| compound | system | method | remark | energy of molecular adsorption, with negative values meaning bound [eV] |
|---|---|---|---|---|
| bare TiN(100) | MoO2Cl2 adsorbed on a full inhibitor layer of butanethiol (bound by BuSH → C4H9S* + ½ H2; 5.6 per nm²), 1.78 nm² cell | rev-vdW-DF2//r2SCAN+rVV10 | not checked against measurements; the reference layer relaxed to a lower form | -0.32 |